Computed values

Within DFT-HSE06, Bi2Zn3O6 [I-43m, no. 217] is found to have a calculated bandgap of 3.70 eV.
CuPt3O6 [Cmmm] was studied in r2SCAN+U, where its formation energy equals -0.74 eV atom⁻¹.
wurtzite AlN [P63mc, no. 186] (temperature: 300) was studied in DFT-r2SCAN, where its lattice thermal conductivity along the most conductive direction at 300 K (BTE, r2SCAN) equals 349.59 W/m·K, its average LTC at 300 K excluding isotope scattering, from r2SCAN Boltzmann transport calculations equals 337.31 W/m·K, its four-phonon (4ph) share of scattering among the phonons responsible for heat transport at 300 K from the Peierls–Boltzmann equation in r2SCAN equals 2.1 %, its Λ50 at 300 K (phonon BTE, r2SCAN) equals 272.9 nm, its κL along a at 300 K (BTE, r2SCAN) equals 349.59 W/m·K and its component of the lattice thermal conductivity tensor along b at 300 K (DFT-r2SCAN, BTE) equals 349.59 W/m·K. As measured, it has a thermal conductivity of 2.85 W/(cm K), or 285 W/(m K) (wurtzite, 300 K, highest measured value).
BeZn8As6 [Cmm2, no. 35] was studied in DFT-r2SCAN, where its density equals 5.79 g cm⁻³, its formation energy with respect to competing phases equals 24 meV/atom and its crystal binding energy relative to isolated atoms equals 2.38 eV atom⁻¹.